First-principles data

DFT (LDA) run on Pt5Ni [P4/mmm], ferromagnetic (110) sheets with alternating magnetization (remark: doubtful) finished: magnetic moment = 0.00 μB/atom
SOGGA run on SrMnNiGe2 [F222], ordered F222 structure finished: magnetic moment = 0.64 μB/atom
DFT-PBEsol run on Ru4Co2MnNi [Amm2] finished: magnetic moment = 0.16 μB/atom
DFT-PBEsol run on EuMg5 [Cmmm] (remark: not the ground state) finished: magnetic moment = 1.20 μB/atom
LAK run on SrNi2O3 [Cmmm] (remark: doubtful) finished: magnetic moment = 0.00 μB/atom
DFT (LDA) run on RuGaH6 [R-3] finished: magnetic moment = 0.11 μB/atom
DFT-HSE06 run on GdNbS4 [C2/c] finished: magnetic moment = 1.17 μB/atom
DFT-PBEsol run on Co3Ge2 [P4/mmm] finished: magnetic moment = 0.58 μB/atom